DFT results

With r2SCAN+rVV10, we obtain for Cd$_{2}$ZnSe$_{3}$ (P3m1) a volume of 26.3 Å³ per atom.
Calculations on the neutral point defect Va$_{Ga}$ in BiGaSe$_{3}$ (P-1) (30-atom cell) with PBEsol yield a mean outward shift of the defect site's first shell of neighbours of -0.212 Å and a largest shift of a host atom of 0.985 Å.
With PBEsol, we obtain for the (100) surface plane of Ta$_{6}$Nb$_{5}$ (C2/m) (17.6 Å film) a work function of 3.65 eV.
Calculations on a (001) film of YIr$_{4}$Ga$_{6}$ (about 9 Å thick (on the ordered crystal's own axes), with Cd for the outermost Ga) with sX-LDA (remark: doubtful: this k-mesh is coarse for a metal) yield a work function of 4.18 eV.
Calculations on MgLa14Bi (P4/mmm) with MN15-L yield a density of states within about 0.4 eV of the Fermi level of 1.426 states/eV per atom.
With PBEsol, we obtain for the point defect Ni$_{Si}$ in V$_{5}$MnSi$_{2}$ (P-4m2) (1 in 8) a substitution energy of 2.11 eV.
With N12, we obtain for Rb$_{4}$KI$_{5}$ (I4/mmm) a hole mass (harmonic mean over directions) of 1.319 m_e.
Calculations on the (11-20) surface plane of V$_{2}$IrC (P6$_{3}$/mmc) (5.6 Å film) with r2SCAN yield a work function of 4.28 eV.
With HSE06, we obtain for the neutral point defect Va$_{Co}$ in Sr$_{2}$RhCoSi$_{2}$ (P-4m2) (24-atom cell) a density of states within about 0.4 eV of the Fermi level of 0.494 states/eV per atom.
Calculations on the neutral point defect Va$_{In}$ (site 6 of 6) in In$_{3}$NPSb (Cm) (36-atom cell, from the pure elements) with PET-OMat-S (machine-learned potential) yield a formation energy of 2.77 eV.
With r2SCAN, we obtain for the point defect Hf$_{Ti}$ (3-fold site) in Ti$_{3}$ZnC$_{2}$ MAX phase (1 in 24) a substitution energy of 0.14 eV.
With HISS, we obtain for Sc$_{6}$Ge$_{2}$PTe$_{3}$ (C2/m) a density of states within about 0.4 eV of the Fermi level of 0.203 states/eV per atom.
With r2SCAN, we obtain for Ag2HgGeS2Se2 (P1) a calculated band gap of 0.27 eV.
Calculations on the neutral point defect As$_{In}$ (site 2 of 4) in In$_{8}$As$_{7}$Sb (R3) (32-atom cell, from the pure elements) with MS0 (remark: doubtful: it includes the strain energy of another functional's geometry) yield a formation energy of 0.76 eV.
Calculations on the (010) surface of BaSr5O6 (C2/m) (16.5 Å film) with r2SCAN yield an electron affinity of 1.05 eV.
With r2SCAN, we obtain for Mg$_{3}$Pd$_{4}$Al$_{2}$ (P-3m1) a lattice constant a of 4.370 Å and a lattice constant c of 8.375 Å.
With HSEsol, we obtain for the neutral point defect Cr$_{Pd}$ in a sheet of CrPd$_{2}$O$_{6}$ (27-atom cell) (remark: doubtful) a calculated widest gap near the Fermi level of 1.550 eV.
With SevenNet-l3i5 (machine-learned potential), we obtain for Mn$_{3}$BeSe$_{4}$ (P-43m) (remark: not the ground state) a shear modulus (Hill average) of 14.65 GPa, a Young's modulus (Hill average) of 40.90 GPa, a highest zone-centre vibration of the computed cell of 399.6 cm⁻¹, an energy of mixing from BeSe and MnSe in the F-43m structure of 6.532 meV/atom, a Poisson's ratio (Hill average) of 0.396 and a longitudinal speed of sound in a polycrystal of 4.469 km/s.
Calculations on the neutral point defect Va$_{Sr}$ in SrAgCrSe$_{3}$ (P2$_{1}$/m) (24-atom cell) with MVS (remark: doubtful: the moment doesn't fit the electron count, so bands are partly filled on this k-mesh) yield a net spin moment of the cell of 10.73 μB and a largest spin moment on one atom of 3.352 μB.
Calculations on the neutral point defect Va$_{S}$ (site 3 of 8) in Cd$_{3}$Hg$_{4}$ZnS$_{8}$ (Pm) (32-atom cell, from the pure elements) with r2SCAN+SOC (remark: doubtful: it includes the strain energy of another functional's geometry) yield a formation energy of 1.76 eV.
Calculations on the point defect Sb$_{Te}$ in Hg$_{2}$Zn$_{2}$Se$_{3}$Te (R3m) (1 in 4) with r2SCAN+D3(BJ) (remark: doubtful: the moment doesn't fit the electron count, so bands are partly filled on this k-mesh) yield a net spin moment of the cell of 0.630 μB and a largest spin moment on one atom of 0.140 μB.
Calculations on L12 NbRu$_{3}$ with HSE06 yield a density of states within about 0.4 eV of the Fermi level of 0.891 states/eV per atom.
Calculations on a sheet of SbSeCl (R-3m) (3 layers) with LDA (remark: doubtful) yield an electron affinity of 5.67 eV.
Calculations on Mg substituting for Al in MnAl (Pm-3m) (1 in 16) with PBEsol yield a substitution energy of 1.36 eV.